We ran RPBE//rev-vdW-DF2 on Rh(CH2CHCH2)(CH2CHCH)* → Rh(CH2CHCH2)* + CH2CHCH* on I-precovered (3.0 nm⁻²) Al/Rh-terminated RhAl(110) (surface cell area 1.01 nm²) (remark: the barrier may be too high, as the path starts above the reactants' lowest state; the saddle has no imaginary mode on a rigid slab; the barrier may be too low, as DFT didn't follow the whole path) and found that its activation barrier relative to the adsorbed reactant is 1.47 eV and its transition-state energy relative to the separately adsorbed products is 1.36 eV.

When a C atom (bonded to 3 H and Si; one of 3 alike) of intact adsorbed SiMe3(NMe2) on amorphous Ta2O5 with 4.7 OH groups/nm² (adsorbed at an areal density of 0.79/nm²) is calculated with r2SCAN on r2SCAN+rVV10 geometries (remark: one small patch, and a learned potential made the glass; the surface is metastable, as it has a lower form; at best metastable, as a reacted form is lower), the ground-state Bader charge of C is -0.69 e, the Bader charge of C with the core hole (hole charge included) is -1.38 e, the adsorbate's uptake of Bader electrons in response to core ionisation (overstates the charge transfer) is 0.10 and the range (max − min) of C 1s shifts over like atoms in the initial-state approximation is 0.31 eV.

When Ni occupying an interfacial Si site in the coincidence-matched Si-terminated CoSi2(111)/β-Si3N4(0001) heterostructure (one solute per 0.49 nm² of interface, lattice-matched at 4:1 surface cells with a 0° twist, mismatch strain of -1.2% and -1.2% taken up by Si3N4) is calculated with DFT-PBEsol (remark: not checked against measurements; an idealized interface, with no sites tried inside the Si3N4; depends on the coverage, as the cell is narrow), the E_seg at the most stable segregation site, relative to a substitutional site in bulk CoSi2 (negative if bound) is -0.33 eV.

We ran r2SCAN on HSE06 geometries on the C_Si-C_Si associate in zinc-blende SiC (3C polytype, charge +1, spin 1/2, about Cs symmetry, nucleus: C with 1 C at 1.53 Å and 3 Si at 1.96 to 1.97 Å, 3.15 Å from the atom with the most spin, mean of 2 alike) and found that its site spin magnetisation (Voronoi-cell integration) is 0.026 electrons.

When the In_Hf defect in HfO2 (Pca2_1) (charge 0, spin 1/2, about C1 symmetry, nucleus: O with 3 Hf at 2.10 to 2.22 Å and 1 O at 2.32 Å, 2.32 Å from the atom with the most spin) is calculated with r2SCAN on HSE06 geometries (remark: a lower, rearranged state exists; the electron may be partly the host's own; in a test radical the isotropic part was over 25% off the all-electron value), the isotropic hyperfine parameter a for ¹⁷O is -66.3 MHz and the ¹⁷O dipolar hyperfine coupling T (A∥ = a_iso + 2T) is -62.8 MHz.

When a Zr atom (in Cl3Zr; bonded to 3 Cl, and to 2 O of the surface) of reacted ZrCl4 (split into Cl3Zr (on Al and O) and Cl (on Al)) on bare amorphous Al2O3 (coverage 0.90 per nm²) is calculated with HSE06 ΔSCF on r2SCAN+rVV10 geometries (remark: not checked against measurements; one small patch, and a learned potential made the glass; other products may be lower; less sure for a transition metal in a compound), the Zr 3d5/2 core-level shift with respect to Zr bound to 4 Cl atoms in gaseous ZrCl4 is -0.61 eV.

When the reaction RuCl2(CO)3* → RuCl(CO)3* + Cl* on Ru(0001) precovered with 9.8 H per nm² (1.02 nm² cell) is calculated with harmonic transition-state theory on rev-vdW-DF2 (remark: this method missed its lab check on clean surfaces' barriers; may be too fast, as any rise to the separated fragments isn't counted), the log10(kf/s⁻¹) at 200 °C is 11.8, the log10(kf/s⁻¹) at 300 °C is 12.0, the log10(kf/s⁻¹) at 400 °C is 12.1 and the log10 of the reactive sticking coefficient at 300 °C, neglecting site blocking by the layer is 0.0.

When Ca on Al's site next to Ti on Al's site in wurtzite AlN (P63mc) (in its lowest form at each charge) is calculated with DD-r2SCAN (remark: not checked against measurements), the min eig(Pij), elastic dipole tensor, q = +1, EF − E_VBM = 0 (positive for expansion) is 18.3 eV, the intermediate principal value of the force dipole tensor (elastic dipole, positive for dilation of the crystal) in the +1 charge state, EF at the valence band top is 19.9 eV and the maximum eigenvalue of the elastic dipole tensor Pij for q = +1 and EF = E_VBM (positive = expansive) is 22.3 eV.

We ran r2SCAN+rVV10//rev-vdW-DF2 on the reaction HCOOH* → CHOH* + O* on Mo(110) precovered with 1.1 PhMe per nm² (1.75 nm² cell) (remark: the same calculation in rev-vdW-DF2 missed its lab check on clean surfaces' barriers; the clean surface's cell may differ in width) and found that its ΔETS relative to the clean surface (gas-phase reference for both) is 0.11 eV.

We ran DFT-HSE06 on a vacancy of Ti in tetragonal SrTiO3 (I4/mcm) (net spin 0 μB at charge -2 and 1 μB at charge -3, in a metastable form at charge -2) (remark: one charge is never the lowest (negative U); depends on the cell's size; may include a distortion of the host itself; from an extrapolated curve; such values missed their lab check) and found that its reorganisation energy λ for q = -2, starting at the q = -3 equilibrium geometry is 3.50 eV and its reorganisation energy λ for q = -3, starting at the q = -2 equilibrium geometry is 4.04 eV.

We ran RPBE on diffusion of N-site S via N vacancies in theta-TaN (path: the lowest for long-range travel within one plane) (remark: a rival form or path lies close; not checked against measurements) and found that its lowest principal value of the elastic dipole difference, saddle point minus orientation-averaged ground state (positive = expansive) is -0.7 eV, its middle principal value of the elastic dipole difference between the transition state and the orientational average of the ground state, positive for expansion is 6.1 eV and its highest principal value of the activation elastic dipole tensor (saddle point minus orientation-averaged ground state, positive for expansion) is 10.5 eV.

We ran r2SCAN with half a core hole on an O atom (neighbours Ga at 1.85 Å (which has 4 O), Zn at 1.93 Å (4 O), Zn at 2.09 Å (3 O), Zn at 2.13 Å (3 O); 3.22 Å from the defect) at an O vacancy (charge 0; the missing O was bonded to 1 Ga and 3 Zn; nearest metals Zn at 1.5 Å, Zn at 1.6 Å, Zn at 1.9 Å, Ga at 1.9 Å and Zn at 3.7 Å) in amorphous GaZnO_x (Ga/Zn = 1/1) (remark: such values missed their lab check; a learned potential made the glass) and found that its shift in the O K-edge absorption threshold with respect to the same atom without the defect is 0.05 eV and its defect-induced shift of the same atom's O K-edge absorption centroid is 0.31 eV.